Simulation summary

* Mo(EtBz)2/O$_3$ thermal ALD process for Mo on Mo(110), doses: 10 Pa for 2 s then 100 Pa for 10 s, with 5 s purges, PhEt: ethylbenzene: a mean-field microkinetic model on rev-vdW-DF2 (worse than guessing on published processes) (remark: this model missed its lab check; the model has no sink for the precursor's carbon, so any that stays limits growth; saturation is unsure, as dense layers rebuild the surface; no growth of Mo, with solid MoO2 favoured; that may be false, as this functional puts deposition too far uphill; the lack of growth may be false, as a ligand can't leave in the model) net Mo atom uptake per ALD cycle at 200 °C 0.00 atoms/nm², net Mo atom uptake per ALD cycle at 300 °C 0.00 atoms/nm²